Calculated properties

## Ru-site La in amorphous Ru70Ta30, averaged over the different sites
r²SCAN results
remark: not checked against measurements; a learned potential made the glass; only 1 site gave a value; sites were chosen for an easy hop of the host's atom
ΔE‡ for the hop into a neighboring Ru vacancy: 0.24 eV

## Ru-site Ag in amorphous Ru72B28, averaged over the different sites
PBEsol on r²SCAN geometries results
remark: not checked against measurements; a learned potential made the glass; only 2 sites gave a value; sites were chosen for an easy hop of the host's atom
ΔE‡ for the hop into a neighboring Ru vacancy: 0.48 eV

## Ru-site Pt in amorphous Ru37Ta37N26, averaged over the different sites
r²SCAN results
remark: not checked against measurements; a learned potential made the glass; only 2 sites gave a value; sites were chosen for an easy hop of the host's atom
ΔE‡ for the hop into a neighboring Ru vacancy: 1.09 eV

## amorphous Ru50Zr50 with one Ru atom replaced by V, averaged over the different sites
PBEsol on r²SCAN geometries results
remark: not checked against measurements; a learned potential made the glass; some hops end in hardly any well; sites were chosen for an easy hop of the host's atom
ΔE‡ for the hop into a neighboring Ru vacancy: 1.33 eV

## Ru-site Ga in amorphous Ru46W28N26, averaged over the different sites
PBEsol on r²SCAN geometries results
remark: not checked against measurements; a learned potential made the glass; only 1 site gave a value; sites were chosen for an easy hop of the host's atom
ΔE‡ for the hop into a neighboring Ru vacancy: 0.20 eV
Q − Q_self for the vacancy hop, with Ru as the self-diffusing atom (barrier difference less binding): -0.67 eV

## Ru-site Si in amorphous Ru46W28N26, averaged over the different sites
PBEsol on r²SCAN geometries results
remark: not checked against measurements; a learned potential made the glass; only 2 sites gave a value; sites were chosen for an easy hop of the host's atom
ΔE‡ for the hop into a neighboring Ru vacancy: 0.53 eV